DFT results

Within r²SCAN, a (101)-oriented surface of dimanganese boride (I4/mcm) (4.7 Å film) (remark: doubtful) is found to have a workfunction of 3.85 eV.

A potassium dopant on a barium site in Ba2CuN2 (I4/mmm) (1 in 10) was studied in r²SCAN, where its N(E) within ~0.4 eV of EF equals 0.614 states/eV per atom.

Within rVV10, manganese ditelluride (P-3m1) (remark: doubtful) is found to have a spin-orbit-induced magnetic anisotropy energy (positive for an easy axis) of 0.815 meV/atom and an E_MCA/V (easy axis positive) of 4.849 MJ/m³.

BeMg2TeSeS (Cm) was studied in HSE06 (remark: doubtful), where its mh* (harmonic average over directions) equals 0.550 mₑ.

Within PBEsol+DMFT, a rhenium dopant on a manganese site in TiMn2Al (P4/mmm) (1 in 16) is found to have a maximum long-time d-shell magnetic moment in the paramagnetic phase of 1.551 μB and a maximum equal-time d-shell moment of 2.396 μB.

Within r²SCAN, Cd substituting for In in Ti4InN2S (P-6m2) (1 in 4) is found to have a substitutional energy of 0.29 eV.

Within SCAN+rVV10, a neutral titanium-on-aluminum antisite in TiAgAl2 (P4/mmm) (32-atom cell, from the pure elements) (remark: doubtful: it includes the strain energy of another functional's geometry) is found to have an energy of formation of 0.54 eV.

A neutral scandium vacancy defect in YScPd2 (Fm-3m) (32-atom cell, from the pure elements) was studied in LDA, where its energy of formation equals 1.67 eV.

An indium dopant on a palladium site in CaPt3PdB (P6/mmm) (1 in 6) was studied in PET-OMAD-S (machine-learned potential), where its substitutional energy equals -0.92 eV.

A (11-20)-oriented surface of PbCdSnS3 (P3m1) (4.0 Å film) was studied in PBEsol, where its CBM depth below vacuum equals 3.29 eV.

Within LDA, a (010)-oriented surface of ZnSnAsSb (Cc) (12.9 Å film) (remark: doubtful: it includes the strain energy of another functional's geometry) is found to have a specific surface energy of 0.70 J m-2.

A zirconium dopant on a titanium site in Ti2Te (I4/mmm) (1 in 18) was studied in r2SCAN+SOC, where its N(E) within ~0.4 eV of EF equals 0.814 states/eV per atom.

titanium orthosilicate (F-43m) was studied in r²SCAN, where its lattice parameter along the a axis equals 7.897 Å.

A (110)-oriented surface of Ni2Ge3O8 (C2/m) (4.9 Å film) was studied in PBEsol+DMFT, where its maximum long-time d-shell magnetic moment in the paramagnetic phase equals 1.905 μB and its maximum equal-time d-shell moment equals 1.933 μB.

A neutral Ag vacancy in CsAgCl2 (P4/nmm) (32-atom cell, from the pure elements) was studied in SevenNet-l3i5 (machine-learned potential), where its energy of formation equals 0.31 eV.

A calcium dopant on a barium site in Ba2Nb5O9 (P4/mmm) (1 in 4) was studied in SOGGA, where its substitutional energy equals 0.96 eV.